DFT results

bare Cu(111) slab, reaction 2 CH3S* → (CH3S)2 at a full inhibitor layer of methanethiol (bound by MeSH → CH3S* + ½ H2; 6.1 per nm²), 1.48 nm² supercell by r2SCAN+rVV10 → S-S separation at the saddle point (bond formed in the reaction) 2.24 Å, lower limit of the transition-state imaginary frequency 180 cm⁻¹